low-density amorphous InGaZnO₄ (5.24 g/cm³), In atom (bonded to 5 O; 2.60 Å from the defect) at interstitial H (charge -1; as a hydroxyl; nearest metals Ga at 2.5 Å, In at 2.6 Å, In at 2.9 Å, Ga at 2.9 Å and In at 3.0 Å) by r2SCAN meta-GGA (remark: such values missed their lab check, which had only other elements; a learned potential made the glass; metals trap two of the electrons, and in HSE06 such forms are almost never as stable as charge +1; includes a lasting rearrangement of the glass) → ¹¹⁵In quadrupolar coupling constant C_Q -202 MHz, EFG tensor asymmetry 0.87